First-principles data

Within HSE06, a pair made of a titanium-on-silicon substitution and nitrogen at an interstitial site in 4H-carborundum (4H polytype, charge +2, spin 1/2, on the quasi-cubic site of Si, about Cs symmetry, nucleus: C with 4 Si at 1.83 to 1.89 Å, 2.69 Å from the atom with the most spin, mean of 2 alike) is found to have an isotropic ¹³C hyperfine coupling a of 10.7 MHz, an axial ¹³C hyperfine coupling b (A∥ = a + 2b) of 2.37 MHz, a net spin on the atom (in its Voronoi cell) of 0.018 electrons, a net s spin on the atom (in its PAW sphere) of 0.002 electrons and a net p spin on the atom (in its PAW sphere) of 0.011 electrons.

Within PBEsol on HSE06 geometries, Au on C's site in C (Fd-3m) (charge -1, spin 1, about C3v symmetry, nucleus: C with 4 C at 1.50 to 1.57 Å, 2.57 Å from the atom with the most spin, mean of 6 alike) is found to have an isotropic ¹³C hyperfine coupling a of -3.90 MHz, an axial ¹³C hyperfine coupling b (A∥ = a + 2b) of -0.61 MHz and a net spin on the atom (in its Voronoi cell) of 0.015 electrons.